First-principles data

[RPBE//rev-vdW-DF2] CH3C(C)CHC(CH)CH3 on Ru(10-15) (remark: the same calculation in rev-vdW-DF2 missed its lab check): E_form using CH4 gas and H2 gas as references = 7.29 eV
[optB88-vdW//rev-vdW-DF2] CHCHCHC adsorbed on Rh(111) (remark: the same calculation in rev-vdW-DF2 missed its lab check): E_form using CH4 gas and H2 gas as references = 3.88 eV
[r2SCAN+rVV10//rev-vdW-DF2] Ti(N(CH3)2)Cp adsorbed on Si-terminated C54-TiSi2(111) (remark: the same calculation in rev-vdW-DF2 missed its lab check): formation energy referenced to solid Ti and gas-phase CH4, NH3 and H2 = 5.35 eV
[HISS] substitutional F at the O site in low-density amorphous InGaZnO4 (ρ = 5.53 g/cm³), replacing O that was bonded to In at 2.13, 2.16, 2.22 and 2.34 Å, Fermi energy at the conduction band edge, with respect to ½F2 and ½O2 (remark: a learned potential made the glass; not checked against measurements; one site in one model): E_form, charge state +1 = -0.36 eV
[r2SCAN+rVV10//rev-vdW-DF2] CH3N–MoSi2(110) adsorption system (tetragonal substrate, molybdenum/silicon surface termination) (remark: the same calculation in rev-vdW-DF2 missed its lab check): ΔE_form with CH4, NH3 and H2 gases as the energy reference = -0.04 eV
[r2SCAN+rVV10//rev-vdW-DF2] CH2N* on Al-terminated θ-CuAl2(001) (remark: the same calculation in rev-vdW-DF2 missed its lab check): ΔE_form with CH4, NH3 and H2 gases as the energy reference = 0.64 eV
[rev-vdW-DF2] RhCl2/RhAl(110) with mixed Al/Rh termination (remark: this method missed its lab check): formation energy w.r.t. Rh(s) + HCl(g) + H2(g) = -1.64 eV
[optB88-vdW//rev-vdW-DF2] NH2(ads) on F-precovered Ir(111) with an F areal density of 7.8 × 10^14 cm⁻², lateral cell area: 1.03 nm² (remark: the same calculation in rev-vdW-DF2 missed its lab check on clean surfaces): E_form using NH3 gas and H2 gas as references = -1.04 eV, change in adsorption energy relative to the clean surface (positive = weaker binding) = -0.57 eV
[HSE06] substitutional Cl on the O site in amorphous In-Zn-O (In:Zn = 1:5), O site originally coordinated by two Zn (2.00, 2.11 Å) and two In (2.15, 2.21 Å), Fermi level at the CBM, relative to ½Cl2 and ½O2 (remark: a learned potential made the glass; not checked against measurements; one site in one model): E_form, charge state +1 = 1.10 eV
[r2SCAN] O vacancy close to the interface between SiO2 and the underlying Si3N4, interface 1, depth 2.7 Å into a-SiO2, first shell of 2 Si, Fermi energy at the a-Si3N4 VBM, molecular O2 as reference (remark: one site in one model; not checked against measurements): E_form(q = +2) = 6.04 eV, E_form(q = +1) = 6.14 eV, E_form(q = 0) = 6.57 eV, E_form(q = -1) = 9.55 eV
[DD-PBE0] chlorine substituting for oxygen in amorphous indium gallium zinc oxide (In:Ga:Zn = 2:3:1), at an O site with original bond lengths of 1.85 and 2.02 Å (Ga–O) and 2.09 Å (In–O), E_F at the CBM, relative to ½Cl2 and ½O2 (remark: a learned potential made the glass; not checked against measurements; one site in one model): E_form, charge state +1 = 1.77 eV, E_form, charge state -1 = 3.41 eV
[r2SCAN+rVV10//rev-vdW-DF2] Co(CH2CHCH2) adsorbed on the SiCl-precovered (8.5 nm⁻²), Co/Si-terminated CoSi(100) surface, lateral cell area: 1.17 nm² (remark: the same calculation in rev-vdW-DF2 missed its lab check on clean surfaces; the search may have missed a lower arrangement of the layer; the slab's lower magnetic state isn't used): formation energy w.r.t. Co(s) + CH4(g) + H2(g) = 3.94 eV, change in adsorption energy relative to the clean surface (positive = weaker binding) = 1.15 eV
[HSE06 (relaxed in HSE06)] fluorine substituting for oxygen in amorphous indium gallium zinc oxide (In:Ga:Zn = 2:2:1), at an O site with original bond lengths of 1.83 and 1.87 Å (Ga–O) and 2.19 Å (In–O), E_F at the CBM, relative to ½F2 and ½O2 (remark: a learned potential made the glass; not checked against measurements; one site in one model): E_form, charge state +1 = -0.57 eV, E_form, charge state -1 = 0.51 eV
[rev-vdW-DF2] Ti(C6H6) adsorbed on Al-terminated Al3Ti(110) (remark: this method missed its lab check): formation energy w.r.t. Ti(s) + CH4(g) + H2(g) = 4.78 eV
[rev-vdW-DF2] Al(CH3)Br on Mo(110) (remark: this method missed its lab check; a bond is so stretched that an adsorbate may be little more than its pieces; some starts fell apart, so it may be short-lived): formation energy referenced to solid Al and gas-phase HBr, CH4 and H2 = -2.70 eV
[HISS] substitutional fluorine impurity (F_O) in amorphous In2O3, replacing O that was bonded to In at 2.10, 2.18, 2.21 and 2.22 Å, Fermi energy at the conduction band edge, with respect to ½F2 and ½O2 (remark: a learned potential made the glass; not checked against measurements; one site in one model): E_form, charge state +1 = -0.92 eV